DFT results

Ti₅NiGa₄ (P4/mmm, no. 123), (1 1 0) surface plane, 3.9 Å slab by r2SCAN+rVV10 (remark: doubtful) => density of states within about 0.2 eV of the Fermi energy 0.509 states/eV per atom
Hf₄CuZn (P4/mcc, no. 124), neutral Hf_{Cu}, 24-atom simulation cell by BEEF-vdW => density of states within about 0.4 eV of the Fermi energy 1.019 states/eV per atom